DFT (r2SCAN) gives CrGe2V in P21, No. 4 a D_calc of 7.06 g/cc, an energy above the convex hull of competing phases of 66 meV/atom, a crystal binding energy relative to isolated atoms of 4.09 eV atom⁻¹ and an electronic DOS g(E_F) of 0.55 per eV per atom. r2SCAN+rVV10 gives Mg3Sb2As4 in R-3m a D_calc of 4.50 g/cc, an energy above the convex hull of competing phases of 126 meV/atom, a crystal binding energy relative to isolated atoms of 2.91 eV atom⁻¹ and an electronic DOS g(E_F) of 0.22 per eV per atom. DFT (r2SCAN) predicts that pyrochlore yttrium dititanate has a D_calc of 4.98 g/cc, an energy above the convex hull of competing phases of 9 meV/atom and a crystal binding energy relative to isolated atoms of 7.05 eV atom⁻¹. When it is measured, the density is 5030 kg/m³, or 5.03 g/cm³. r2SCAN+U predicts that AlBeNiO4 in Pnma, No. 62 has a D_calc of 4.51 g/cc and an energy above the convex hull of competing phases of 42 meV/atom. DFT (r2SCAN) predicts that BCo9 in Cmcm, No. 63 has a D_calc of 8.67 g/cc, an energy above the convex hull of competing phases of 42 meV/atom, a crystal binding energy relative to isolated atoms of 4.90 eV atom⁻¹ and an electronic DOS g(E_F) of 0.79 per eV per atom. DFT (r2SCAN) gives Ni5Sc in P63mc, No. 186 a D_calc of 7.71 g/cc, an energy above the convex hull of competing phases of 38 meV/atom, a crystal binding energy relative to isolated atoms of 4.78 eV atom⁻¹ and an electronic DOS g(E_F) of 0.88 per eV per atom. r2SCAN+rVV10 gives Co2Sc2Se5 in Cm, No. 8 a D_calc of 4.95 g/cc, an energy above the convex hull of competing phases of 29 meV/atom and a crystal binding energy relative to isolated atoms of 4.75 eV atom⁻¹. DFT (r2SCAN) predicts that CrNiC in Pmm2 has a D_calc of 7.50 g/cc, an energy above the convex hull of competing phases of 108 meV/atom, a crystal binding energy relative to isolated atoms of 5.15 eV atom⁻¹ and an electronic DOS g(E_F) of 0.60 per eV per atom. DFT (PBEsol) predicts that BeFe2H2Hf2Si in C2/m, No. 12 has a D_calc of 9.91 g/cc, an energy above the convex hull of competing phases of 158 meV/atom and an electronic DOS g(E_F) of 0.79 per eV per atom. DFT (LDA) predicts that gray arsenic in R-3m, No. 166 has a D_calc of 6.09 g/cc, an energy above the convex hull of competing phases of 0 meV/atom and an electronic DOS g(E_F) of 0.08 per eV per atom. Experimentally, As (R-3m) has a density of 5.75 g/cm³ (calculated from X-ray cell). DFT (PBEsol) gives FeTi2V in Fm-3m, No. 225 a D_calc of 6.20 g/cc, an energy above the convex hull of competing phases of 121 meV/atom and an electronic DOS g(E_F) of 0.98 per eV per atom. r2SCAN+rVV10 predicts that AgBi4La2Pd in P4/nmm, No. 129 has a D_calc of 10.01 g/cc, a crystal binding energy relative to isolated atoms of 4.04 eV atom⁻¹ and an electronic DOS g(E_F) of 0.529 per eV per atom. DFT (r2SCAN) gives Nd2O6TiV in C2/c, No. 15 a D_calc of 6.73 g/cc and an energy above the convex hull of competing phases of 31 meV/atom. DFT (r2SCAN) gives Mn7Ir4Pt in P-4m2 a D_calc of 13.44 g/cc, an energy above the convex hull of competing phases of 44 meV/atom, a crystal binding energy relative to isolated atoms of 5.17 eV atom⁻¹ and an electronic DOS g(E_F) of 0.60 per eV per atom. DFT (r2SCAN) predicts that CCaTaW in Amm2, No. 38 has a D_calc of 8.89 g/cc, an energy above the convex hull of competing phases of 113 meV/atom, a crystal binding energy relative to isolated atoms of 6.64 eV atom⁻¹ and an electronic DOS g(E_F) of 0.43 per eV per atom. r2SCAN+U predicts that Co3O4Zn in I-42m, No. 121 has a D_calc of 5.35 g/cc and an energy above the convex hull of competing phases of 10 meV/atom. DFT (r2SCAN) gives LuMn4C4 in I4/m a D_calc of 7.75 g/cc, an energy above the convex hull of competing phases of 89 meV/atom, a crystal binding energy relative to isolated atoms of 5.41 eV atom⁻¹ and an electronic DOS g(E_F) of 0.69 per eV per atom. DFT (r2SCAN) gives Al12W5O33 in R-3 a D_calc of 6.38 g/cc, an energy above the convex hull of competing phases of 31 meV/atom and a crystal binding energy relative to isolated atoms of 6.40 eV atom⁻¹. r2SCAN+U predicts that AlGaO5Ti in P2/c, No. 13 (nonmagnetic calculation) has a D_calc of 4.86 g/cc. r2SCAN+rVV10 gives HRe3Se4 in C2/m, No. 12 a D_calc of 8.91 g/cc, an energy above the convex hull of competing phases of -43 meV/atom and a crystal binding energy relative to isolated atoms of 5.03 eV atom⁻¹. r2SCAN+rVV10 gives GaMoTe2 in P-1 a D_calc of 5.23 g/cc, an energy above the convex hull of competing phases of 48 meV/atom and a crystal binding energy relative to isolated atoms of 3.81 eV atom⁻¹. DFT (r2SCAN) predicts that O5SrY2Zn in Pna21, No. 33 has a D_calc of 5.65 g/cc, an energy above the convex hull of competing phases of 34 meV/atom and a crystal binding energy relative to isolated atoms of 6.01 eV atom⁻¹. DFT (r2SCAN) predicts that Ca2La2O5 in C2/m, No. 12 has a D_calc of 5.10 g/cc, an energy above the convex hull of competing phases of 63 meV/atom and a crystal binding energy relative to isolated atoms of 6.33 eV atom⁻¹. r2SCAN+U predicts that Ca4Fe8MgO17 in C2, No. 5 has a D_calc of 4.28 g/cc and an energy above the convex hull of competing phases of 16 meV/atom. DFT (r2SCAN) predicts that NiSi3 in Cmcm, No. 63 (nonmagnetic calculation) has a D_calc of 3.78 g/cc, a crystal binding energy relative to isolated atoms of 4.83 eV atom⁻¹ and an electronic DOS g(E_F) of 0.218 per eV per atom. DFT (r2SCAN) predicts that Ti3C in P63/mmc has a D_calc of 4.52 g/cc, an energy above the convex hull of competing phases of 55 meV/atom, a crystal binding energy relative to isolated atoms of 5.93 eV atom⁻¹ and an electronic DOS g(E_F) of 0.60 per eV per atom. DFT (r2SCAN) predicts that Cu4O in C2/m, No. 12 has a D_calc of 7.37 g/cc, an energy above the convex hull of competing phases of 39 meV/atom, a crystal binding energy relative to isolated atoms of 3.95 eV atom⁻¹ and an electronic DOS g(E_F) of 0.13 per eV per atom. r2SCAN+rVV10 predicts that P3Sc2Y2Zr in P21/m, No. 11 has a D_calc of 4.52 g/cc, a crystal binding energy relative to isolated atoms of 5.53 eV atom⁻¹ and an electronic DOS g(E_F) of 0.369 per eV per atom. DFT (r2SCAN) gives BaGe2O4 in P21/c, No. 14 a D_calc of 4.65 g/cc, an energy above the convex hull of competing phases of 44 meV/atom and a crystal binding energy relative to isolated atoms of 5.17 eV atom⁻¹. DFT (r2SCAN) gives CoMnP in Pnma, No. 62 a D_calc of 7.10 g/cc, an energy above the convex hull of competing phases of -103 meV/atom, a crystal binding energy relative to isolated atoms of 4.42 eV atom⁻¹ and an electronic DOS g(E_F) of 0.29 per eV per atom. DFT (r2SCAN) gives Sc2TiSi in Pbcm a D_calc of 3.44 g/cc, an energy above the convex hull of competing phases of 23 meV/atom, a crystal binding energy relative to isolated atoms of 4.88 eV atom⁻¹ and an electronic DOS g(E_F) of 0.54 per eV per atom. r2SCAN+rVV10 predicts that Te2VZn in C2, No. 5 has a D_calc of 5.22 g/cc, an energy above the convex hull of competing phases of 260 meV/atom and a crystal binding energy relative to isolated atoms of 3.21 eV atom⁻¹.